* Ti3MnFe2 (P4/mmm), pressurized to 2 GPa: r2SCAN dilatation ΔV/V -1.128 %
* GaPSe4 (P-42c), pressurized to 1.5 GPa: HSE06+D3 dilatation ΔV/V -8.931 %